Formula, Case, Method, Remark, Local s spin magnetization inside the PAW sphere [electrons], p-orbital spin population in the atom's PAW sphere [electrons], d-projected spin population within the atomic PAW sphere [electrons]
amorphous InGaZnO4 with a low mass density of 5.53 g cm⁻³, "In atom (neighbours O at 2.03, 2.04, 2.06 and 2.09 Å; nearest metal Ga at 3.37 Å; 2.83 Å from the defect) at an O vacancy (charge +1; the missing O was bonded to 3 In and 1 Zn; nearest metals In at 1.9 Å, Zn at 2.2 Å, In at 2.5 Å, In at 2.8 Å and In at 2.9 Å)", LAK on r²SCAN geometries, a learned potential made the glass; this form is never the stable one in HSE06, 0.006, 0.002, 0.001
amorphous gallium-zinc oxide (1:2 Ga:Zn), "Ga atom (neighbours O at 1.85, 1.86 and 1.90 Å; nearest metal Zn at 2.85 Å; 3.9 Å from the defect) with the most spin in its sphere at an O vacancy holding one H (charge 0; as H on metal; the missing O was bonded to 4 Zn; nearest metals Zn at 1.7 Å, Zn at 2.0 Å, Zn at 2.3 Å, Zn at 2.7 Å and Zn at 3.2 Å)", HSE06 on r²SCAN geometries, a learned potential made the glass; it may ionize in a larger cell; this form is never the stable one in HSE06, 0.148, 0.123, 0.004
amorphous indium gallium zinc oxide with an atomic ratio of In:Ga:Zn = 5:1:6, "In atom (neighbours O at 2.09, 2.15, 2.15, 2.16 and 2.24 Å; nearest metal Zn at 2.99 Å; 5.34 Å from the defect) at an O vacancy (charge +1; the missing O was bonded to 3 In and 1 Zn; nearest metals Zn at 1.8 Å, In at 2.3 Å, In at 2.5 Å, In at 2.8 Å and In at 2.9 Å)", LAK on r²SCAN geometries, a learned potential made the glass; it may ionize in a larger cell; this form is never the stable one in HSE06, 0.003, 0.002, 0.001
amorphous indium gallium zinc oxide with an atomic ratio of In:Ga:Zn = 1:1:2, "In atom (neighbours O at 2.05, 2.07, 2.07 and 2.11 Å; nearest metal Zn at 2.94 Å; 3.15 Å from the defect) at interstitial H (charge 0; as H on metal; nearest metals Zn at 1.8 Å, Ga at 2.7 Å, Zn at 2.9 Å, In at 2.9 Å and In at 3.2 Å)", r2SCAN, a learned potential made the glass; the structure isn't a minimum in HSE06; this form is never the stable one in HSE06, -0.001, -0.001, 0.000